Simulation summary

We ran DFT (PBEsol) on GeSi$_9$ (No. 8) (+2% [010] uniaxial strain, lateral dimensions fixed) and found that its avg. NN distance r$_{NN}$ is 2.365 angstrom, its shortest bond length from Ge to its first coordination sphere is 2.406 angstrom and its largest Ge–ligand distance in the first coordination shell is 2.410 angstrom.
We ran DFT (PBEsol) on Sn3GeSi2N8 (Pm) (+1.5% biaxial strain in the (010) plane, other dimensions held) and found that its avg. NN distance r$_{NN}$ is 1.854 angstrom, its shortest bond length from N to its first coordination sphere is 1.750 angstrom and its largest N–ligand distance in the first coordination shell is 2.052 angstrom.
When IrNiCu$_4$Ga$_4$ (No. 99) (-2.25% [001] uniaxial strain, lateral dimensions fixed) is calculated with DFT (PBEsol), the avg. NN distance r$_{NN}$ is 2.516 angstrom, the shortest bond length from Ga to its first coordination sphere is 2.479 angstrom and the largest Ga–ligand distance in the first coordination shell is 3.038 angstrom.
We ran DFT (PBE) on CaMg$_2$Sb$_2$ (No. 164) (+2.4% [1$\bar{1}$00] uniaxial strain, lateral dimensions fixed) and found that its avg. NN distance r$_{NN}$ is 2.970 angstrom, its shortest bond length from Sb to its first coordination sphere is 2.889 angstrom and its largest Sb–ligand distance in the first coordination shell is 3.338 angstrom.
We ran DFT (PBE) on RbLuSe2 (R-3m) (+4.5% shear strain between [11-20] and [1-100]) and found that its avg. NN distance r$_{NN}$ is 2.964 angstrom, its shortest bond length from Lu to its first coordination sphere is 2.819 angstrom and its largest Lu–ligand distance in the first coordination shell is 2.883 angstrom.
When VCr$_3$Si$_4$ (No. 146) (+2.4% biaxial strain in (0001), no Poisson relaxation) is calculated with DFT (PBEsol), the avg. NN distance r$_{NN}$ is 2.340 angstrom, the shortest bond length from Si to its first coordination sphere is 2.323 angstrom and the largest Si–ligand distance in the first coordination shell is 2.919 angstrom.
We ran DFT (PBEsol) on Cr$_3$Ge (No. 221) (-2.25% biaxial strain in (111), no Poisson relaxation) and found that its avg. NN distance r$_{NN}$ is 2.500 angstrom, its shortest bond length from Cr to its first coordination sphere is 2.500 angstrom and its largest Cr–ligand distance in the first coordination shell is 2.538 angstrom.
When Mg6CdZnO8 (P2/m) (+1.5% biaxial strain in the (010) plane, other dimensions held) is calculated with DFT (r2SCAN), the avg. NN distance r$_{NN}$ is 2.125 angstrom, the shortest bond length from Cd to its first coordination sphere is 2.294 angstrom and the largest Cd–ligand distance in the first coordination shell is 2.298 angstrom.
When B1 InP (at the lattice parameters of InAs) is calculated with DFT (PBEsol), the avg. NN distance r$_{NN}$ is 2.827 angstrom and the average distance from the P site to its 6 nearest neighbors is 2.827 angstrom.
When a 2D sheet of Mo$_3$Nb$_2$VS$_{12}$ (biaxial strain ε$_∥$ = -3%) is calculated with DFT (PBE), the avg. NN distance r$_{NN}$ is 2.385 angstrom, the thickness t measured between outermost atomic centres is 3.204 angstrom, the shortest bond length from V to its first coordination sphere is 2.340 angstrom and the largest V–ligand distance in the first coordination shell is 2.372 angstrom.
We ran DFT (PBE) on WAl$_2$ (No. 225) (at the lattice parameters of TaAl$_2$) and found that its avg. NN distance r$_{NN}$ is 2.713 angstrom and its average distance from the W site to its 8 nearest neighbors is 2.713 angstrom.
We ran DFT (PBE) on Ge2Si3 (R3m) (+2.4% biaxial strain in the (0001) plane, other dimensions held) and found that its avg. NN distance r$_{NN}$ is 2.423 angstrom, its shortest bond length from Ge to its first coordination sphere is 2.435 angstrom and its largest Ge–ligand distance in the first coordination shell is 2.504 angstrom.